Computed values

## hexagonal PdSr3 [P6322]
r²SCAN results
ΔE_f: -0.37 eV/atom

## VSi [P213]
OFR2 results
V/N: 13.0 A^3/atom

## ScAsO3 [R3m]
LDA results
ΔE_f: -2.63 eV/atom

## orthorhombic Ir10TiTa [Pmmm], biaxially strained by +1% in the (001) plane
MS-B86bl results
DOS within ~0.4 eV of E_F: 0.759 states/eV per atom

## tetragonal NiCo2Cu [I-4m2]
r²SCAN results
net magnetization: 1.11 μ_B/atom

## orthorhombic NiBa4AsO8 [Cmmm]
HSE results
maximum local spin moment: 1.127 μB

## orthorhombic aluminum selenide (Al2Se3) [Pna21], uniaxial strain ε = +0.8% along [100]
r²SCAN results
direction-averaged hole mass m_h (harmonic mean): 0.395 m_e
energy relative to the unstrained structure: 0.374 meV atom⁻¹
σ (uniaxial, tension positive): 0.732 GPa

## Rh5MgAl4 [P4/mmm]
HSE results
calculated energy band gap: 0.00 eV

## tetragonal Al3Co4Si [P4/mmm], at 10 GPa
r²SCAN results
V/N: 10.6 A^3/atom

## monoclinic KH2PO3Se [Cm]
WC results
calculated energy band gap: 3.87 eV

## monoclinic TlMoOCl4 [C2], uniaxial strain ε = +3% along [001]
r²SCAN+rVV10 results
net magnetization: 0.14 μ_B/atom

## Pb4SrTe5 [R-3m], +1.6% biaxial strain in the (0001) plane
r²SCAN results
direction-averaged hole mass m_h (harmonic mean): 0.206 m_e
energy relative to the unstrained structure: 3.233 meV atom⁻¹
half-trace of the in-plane stress tensor (compression negative): 0.911 GPa

## hexagonal SnCrO2 [P63/mmc], ↑↑ spin arrangement
HSE results
net magnetization: 0.75 μ_B/atom

## hexagonal GaIrTi [P63/mmc]
MACE-MPA-0 (machine-learned potential) results
remark: without LO-TO splitting
highest Γ-point phonon frequency: 223 cm⁻¹

## high tridymite (silica)
LDA+U results
effective mass of electrons: 3.32 m_e
observed: SiO2 (amorphous): electron mass = 0.5 m_e (film, tunnelling effective mass, thermally grown thin oxide, Fowler-Nordheim tunnelling)

## rhombohedral AlGa3BAs5 [R3m], fixed Ga3AlBP5 cell
GGA-PBEsol results
bulk elastic modulus: 127 GPa

## ScHI2 [R3m], +1.5% shear strain between [1-100] and [0001]
optB88-vdW results
direction-averaged hole mass m_h (harmonic mean): 0.940 m_e

## monoclinic Ga3In2P4Sb [Cm], fixed In2Al3P4Sb cell
GGA-PBEsol results
effective mass of electrons: 0.06 m_e

## TiZrSe2Te2 [C2/m]
HSE06+D3(BJ) results
V/N: 24.2 A^3/atom

## Ca4HfZr3S12 [Pm]
LDA results
remark: doubtful: it includes the strain energy of another functional's geometry
ΔE_f: -2.04 eV/atom

## V2Mn4GeSi [P4/mmm]
PET-OMat-S (machine-learned potential) results
remark: without LO-TO splitting
highest Γ-point phonon frequency: 345 cm⁻¹

## rhombohedral Cd2Pb5Se2Te5 [R3m]
HSE results
calculated minimum direct band gap: 1.085 eV

## tetragonal Ag2EuSi2 [I4/mmm], biaxially strained by -0.8% in the (110) plane
GGA-PBEsol results
net magnetization: 1.35 μ_B/atom

## trigonal TiHf4S5Se5 [P3m1], biaxially strained by -1% in the (0001) plane
rVV10 results
energy relative to the unstrained structure: 2.160 meV atom⁻¹
half-trace of the in-plane stress tensor (compression negative): -1.479 GPa

## Y4As3P [Pm-3m]
rev-vdW-DF2 results
calculated energy band gap: 0.00 eV

## monoclinic IrHfSr2O6 [C2/m], at 10 GPa
SevenNet-0 (machine-learned potential) results
V/N: 12.6 A^3/atom

## orthorhombic SnGaIrCa [Cmc21], at 0.5 GPa
r²SCAN results
DOS within ~0.2 eV of E_F: 0.448 states/eV per atom

## Fe2PtNi3 [P4/mmm], -2.4% biaxial strain in the (001) plane, other dimensions held
GGA-PBEsol results
calculated energy band gap: 0.00 eV

## COTe [R3m]
HSE06+D3 results
V/N: 30.2 A^3/atom

## monoclinic Pb6S2SeTe3 [C2/m], (001)-plane biaxial strain: +1.5%, cell clamped out of plane
HSE results
E_onset (α = 10 μm⁻¹): 1.803 eV
optical reflectance for 589 nm light: 52.75 %
real part of the complex refractive index at 589 nm: 6.043
imaginary part of the refractive index at 589 nm: 1.244
real part of the complex refractive index at 193 nm: 0.829
imaginary part of the refractive index at 193 nm: 1.387

## orthorhombic RhFeSrAs2 [F222], F222-ordered
PET-OMat-S (machine-learned potential) results
Hill shear modulus: 32.51 GPa
Hill Young's modulus E_H: 84.37 GPa
highest Γ-point phonon frequency of the simulation cell: 298.9 cm⁻¹
ΔE relative to the I-4m2 configuration: -24.04 meV atom⁻¹
Poisson's ratio from the Hill-averaged bulk and shear moduli: 0.298
longitudinal wave speed c_L in a polycrystal: 4.080 km s⁻¹

## triclinic C10H14O4Pt [P-1], biaxially strained by -0.8% in the (001) plane
r²SCAN+D3(BJ) results
effective mass of electrons: 2.46 m_e